Simulation summary

| compound | space group | case | experimental value | method | theoretical band gap [eV] |
|---|---|---|---|---|---|
| Ca2ZrSnO6 | I4/m | - | - | DFT (PBE) | 3.99 |
| beta-NiAl | - | - | band gap 0 eV (CsCl structure, metallic, no gap) | optB88-vdW | 0.00 |
| rhombohedral Al1 Ga1 N2 | No. 160 | pressurized to 0.5 GPa | - | HSE06@PBE | 3.81 |
| zinc-blende AlSb | - | at the lattice parameters of GaSb | unstrained AlSb (zincblende, F-43m): band gap 1.6 eV (0 K) | r2SCAN meta-GGA | 1.46 |
| rhombohedral Pb5 S1 Se2 Te2 | No. 160 | (0001)-plane biaxial strain: +2.4% | - | HSE06 hybrid DFT | 0.68 |
| rhombohedral Ga4 In1 P2 Sb3 | No. 160 | (0001)-plane biaxial strain: +0.75% | - | DFT (PBEsol) | 0.00 |
| trigonal B1 Ga1 P2 | No. 156 | (0001)-plane biaxial strain: +1%, cell clamped out of plane | - | GW (G0W0 from PBEsol) | 1.08 |
| Ta2NbP3 | P-62c | - | - | r2SCAN meta-GGA | 0.00 |